Simulation summary

According to HSE06, Zn on La's site in hexagonal La2O3 [P-3m1] (charge -2, spin 1/2, about Cs symmetry, nucleus: O with 5 La at 2.38 to 2.90 Å, 3.13 Å from the atom with the most spin, mean of 3 alike) (remark: this charge is never the stable one) has an oxygen-17 hyperfine interaction tensor eigenvalue closest to zero of -18.6 MHz, an intermediate-magnitude principal value of the ¹⁷O hyperfine tensor of -18.7 MHz, a ¹⁷O A-tensor eigenvalue of largest magnitude of -29.9 MHz and a core spin-polarisation contribution to A_iso(¹⁷O) of 2.81 MHz.
At the optB88-vdW//rev-vdW-DF2 level, the dissociation of adsorbed SiH3CH3 into adsorbed CH3 and SiH3 on Si-terminated NbSi2(10-12) with 5.2 preadsorbed I atoms per nm² (periodic surface cell of 1.53 square nanometres) (remark: the same calculation in rev-vdW-DF2 missed its lab check on clean surfaces' barriers; the layer rearranges into a higher form than its reference, and a lower one may exist; an adsorbed state may be short-lived; the surface itself rearranges; a lower path, on which other bonds change too, may exist) shows a reverse barrier height, Eb,rev, from products at infinite separation on the surface of 2.76 eV.